Computed values

V12Ga3Sn (Pmmm), neutral vanadium vacancy (Vac_V) (site 4 of 5), 32 atoms per supercell; DFT-r2SCAN; mean outward shift of the defect site's first shell of neighbours 0.038 Å; largest shift of a host atom 0.150 Å